Simulation summary

Compound & Space group & Case & Functional & Remark & Result \\
\hline
monoclinic CoFe & P2$_{1}$/m, no. 11 & neutral Fe vacancy ($\mathrm{V_{Fe}}$), 32-atom cell & r2SCAN & - & density of states within about 0.4 eV of the Fermi level 0.548 states/eV per atom; spin polarisation near the Fermi level -53.00 %; net spin moment of the cell 72.23 μB; largest spin moment on one atom 2.999 μB \\
cubic MnFePd$_{6}$ & Fm$\bar{3}$m, no. 225 & neutral Fe vacancy ($\mathrm{V_{Fe}}$), 32-atom cell & PBE & - & density of states within about 0.4 eV of the Fermi level 0.886 states/eV per atom; spin polarisation near the Fermi level -21.34 %; net spin moment of the cell 32.67 μB; largest spin moment on one atom 3.926 μB \\
HfWTi2O8 & Pmm2 & In substituting for Ti (site 1 of 2), 1 in 4 & PBEsol & doubtful: the cells may differ in a second way, such as a distortion that only some of them made, so their differences needn't come from the stated change & density of states within about 0.4 eV of the Fermi level 0.102 states/eV per atom \\
hexagonal LaZn$_{3}$Pt$_{2}$ & P6/mmm, no. 191 & - & PBEsol & - & density of states within about 0.4 eV of the Fermi level 0.469 states/eV per atom; energy of mixing from LaZn5 and LaPt5 in the P6/mmm structure -219.2 meV/atom \\
trigonal ordered Sn$_{0.5}$Ge$_{0.25}$Si$_{0.25}$ & P3m1, no. 156 & - & AM05 & - & density of states within about 0.4 eV of the Fermi level 0.141 states/eV per atom \\
monoclinic ordered TiCl$_{1.5}$I$_{0.5}$Br & Pm, no. 6 & - & PBE+D3(BJ) & - & density of states within about 0.4 eV of the Fermi level 0.495 states/eV per atom; largest spin moment on one atom 0.107 μB; energy of mixing from Ti2Cl3I3 and Ti2Cl3Br3 in the Pm structure 1.337 meV/atom \\
orthorhombic CoPtSi$_{2}$ & Pmc2$_{1}$, no. 26 & - & PBEsol & - & density of states within about 0.4 eV of the Fermi level 0.251 states/eV per atom \\
orthorhombic Ge$_{2}$SiC & Pmn2$_{1}$, no. 31 & - & LAK & - & density of states within about 0.4 eV of the Fermi level 0.225 states/eV per atom \\
monoclinic ordered HfMo$_{0.5}$W$_{0.5}$O$_{5}$ & Cm, no. 8 & Nb-on-Hf substitution ($\mathrm{Nb_{Hf}}$) (site 2 of 2), 1 in 4 & PBEsol & - & density of states within about 0.4 eV of the Fermi level 0.055 states/eV per atom \\
cubic Ta$_{4}$Co$_{2}$N & Fd$\bar{3}$m, no. 227 & - & PBE & - & density of states within about 0.4 eV of the Fermi level 0.926 states/eV per atom; spin polarisation near the Fermi level -13.51 %; largest spin moment on one atom 0.832 μB \\
monoclinic TaNbWSe$_{4}$S$_{2}$ & Cm, no. 8 & - & PBE+D3(BJ) & doubtful: the average over energy may be far from the value at the Fermi level itself, and can even change the other way & density of states within about 0.4 eV of the Fermi level 0.382 states/eV per atom \\
orthorhombic Ni$_{2}$Si & Pnma, no. 62 & neutral antisite Ni on the Si sublattice ($\mathrm{Ni_{Si}}$), 24-atom cell & optB88-vdW & - & density of states within about 0.4 eV of the Fermi level 0.563 states/eV per atom \\
CrMoN2 & P3m1 & neutral N vacancy (site 1 of 4), 32-atom cell & PBEsol & - & density of states within about 0.4 eV of the Fermi level 0.545 states/eV per atom \\
TiNbSi4 & Amm2 & neutral Nb-on-Si antisite (site 4 of 4), 30-atom cell & AM05 & - & density of states within about 0.4 eV of the Fermi level 0.414 states/eV per atom \\
hexagonal ScV$_{2}$N$_{2}$Br & P$\bar{6}$m2, no. 187 & - & PBE & - & density of states within about 0.4 eV of the Fermi level 0.782 states/eV per atom \\
monoclinic Zr$_{5}$Al$_{2}$C$_{3}$ & C2/m, no. 12 & - & r2SCAN+D3(BJ)-ATM & - & density of states within about 0.4 eV of the Fermi level 0.307 states/eV per atom \\
TaMoS2Se2 & P-6m2 & Cl substituting for S, 1 in 8 & r2SCAN & - & density of states within about 0.4 eV of the Fermi level 0.260 states/eV per atom \\
WMoN2 & P3m1 & S substituting for N (site 3 of 4), 1 in 16 & PBEsol & - & density of states within about 0.4 eV of the Fermi level 0.410 states/eV per atom \\
trigonal MgYAg & P31m, no. 157 & neutral Mg vacancy ($\mathrm{V_{Mg}}$), 27-atom cell & r2SCAN+D3(BJ)-ATM & - & density of states within about 0.4 eV of the Fermi level 0.808 states/eV per atom \\
hexagonal Au$_{3}$Zn & P$\bar{6}$m2, no. 187 & - & LDA & - & density of states within about 0.4 eV of the Fermi level 0.286 states/eV per atom \\
Li3Mg3Ag2 & Amm2 & Au substituting for Mg (site 1 of 2), 16.7% Au & TPSS & - & density of states within about 0.4 eV of the Fermi level 0.363 states/eV per atom \\
HfTiSi4 & F222 & - & r2SCAN & - & density of states within about 0.4 eV of the Fermi level 0.312 states/eV per atom \\
CoP3 & Im-3 & Ru substituting for Co, 1 in 8 & revPBE & doubtful & density of states within about 0.4 eV of the Fermi level 0.099 states/eV per atom \\
trigonal GeSi$_{3}$C$_{3}$Sn & P3m1, no. 156 & neutral antisite Sn on the Ge sublattice ($\mathrm{Sn_{Ge}}$), 32-atom cell & r2SCAN & - & density of states within about 0.4 eV of the Fermi level 0.133 states/eV per atom \\
FeSe & P4/nmm & Sb substituting for Se, 25% Sb & LAK & doubtful: the cells may be in different spin or electronic states, so their differences needn't come from the stated change & density of states within about 0.4 eV of the Fermi level 0.784 states/eV per atom; spin polarisation near the Fermi level -23.53 %; net spin moment of the cell 10.01 μB; largest spin moment on one atom 2.646 μB \\
rhombohedral ordered Zr$_{0.4}$Ti$_{0.6}$N & R$\bar{3}$m, no. 166 & P-on-N substitution ($\mathrm{P_{N}}$) (site 3 of 3), 6.67% P & LDA & - & density of states within about 0.4 eV of the Fermi level 0.385 states/eV per atom \\
HfTa2Nb2C5 & Cm & neutral C vacancy (next to 3 Nb and 3 Ta), 30-atom cell & r2SCAN+SOC & doubtful: the average over energy may be far from the value at the Fermi level itself, and can even change the other way & density of states within about 0.4 eV of the Fermi level 0.285 states/eV per atom \\
monoclinic VMoCo$_{4}$ & C2/m, no. 12 & - & PBE & - & density of states within about 0.4 eV of the Fermi level 1.346 states/eV per atom; spin polarisation near the Fermi level -33.93 %; largest spin moment on one atom 0.936 μB \\
BaPb & P21/m & - & r2SCAN & - & density of states within about 0.4 eV of the Fermi level 0.408 states/eV per atom \\
orthorhombic MnFe$_{2}$NiB$_{2}$ & Fmm2, no. 42 & Cu-on-Mn substitution ($\mathrm{Cu_{Mn}}$), 1 in 6 & LDA & - & density of states within about 0.4 eV of the Fermi level 0.898 states/eV per atom; spin polarisation near the Fermi level 2.20 %; net spin moment of the cell 25.34 μB; largest spin moment on one atom 1.922 μB \\
trigonal ordered HfS$_{0.5}$SeTe$_{0.5}$ & P3m1, no. 156 & neutral antisite Te on the S sublattice ($\mathrm{Te_{S}}$), under +1.2% of biaxial strain in the (0001) plane (on the ordered crystal's own axes), 24-atom cell & LAK & - & density of states within about 0.4 eV of the Fermi level 0.115 states/eV per atom \\
orthorhombic Au$_{2}$Hg$_{6}$S$_{3}$O & Pmm2, no. 25 & - & LDA & - & density of states within about 0.4 eV of the Fermi level 0.374 states/eV per atom \\